| crystal | functional | remark | reaction energy for separately adsorbed reactants and products [eV] |
|---|---|---|---|
| reaction MoHCp(CO)2* → MoCp(CO)2* + H* on Mo(110) | optB88-vdW//rev-vdW-DF2 | this method puts whole depositions too far uphill | -0.37 |